Simulation summary

rhombohedral Ga2In5As2Sb5 (R3m), neutral antimony on the indium site (site 3 of 5), supercell of 42 atoms; LDA; density of states N(E) averaged over approximately EF ± 0.4 eV 0.124 states/eV per atom
hexagonal Mo2ZrN3 (P6_3/mcm), nitrogen-site boron, B doping level: 5.56%; OFR2; density of states N(E) averaged over approximately EF ± 0.4 eV 0.426 states/eV per atom
tetragonal CuTiGeSi (P4/nmm); r²SCAN; density of states N(E) averaged over approximately EF ± 0.4 eV 0.437 states/eV per atom
YSc2S3 (P-3m1), neutral H interstitial, 24-atom cell; GGA-PBEsol; density of states N(E) averaged over approximately EF ± 0.4 eV 0.458 states/eV per atom
cubic CoCr4InSe8 (F-43m), neutral cobalt on the selenium site (next to 1 Co and 3 Cr), supercell of 28 atoms; GGA-PBEsol (remark: doubtful); density of states N(E) averaged over approximately EF ± 0.4 eV 0.482 states/eV per atom; spin polarization near the Fermi level 76.43 %; cell spin magnetic moment 18.61 μ_B; maximum local spin moment 2.948 μ_B
D019 Co3W, tungsten-site lead, 1 in every 6 substituted; r²SCAN; density of states N(E) averaged over approximately EF ± 0.4 eV 0.725 states/eV per atom; spin polarization near the Fermi level -23.51 %; cell spin magnetic moment 9.346 μ_B; maximum local spin moment 0.756 μ_B
monoclinic Ta4CN (C2/m), neutral tantalum vacancy defect (next to 1 C and 2 N), supercell of 36 atoms; HSE; density of states N(E) averaged over approximately EF ± 0.4 eV 0.246 states/eV per atom
hexagonal Zr3C2Si (P6_3/mmc); r²SCAN; density of states N(E) averaged over approximately EF ± 0.4 eV 0.279 states/eV per atom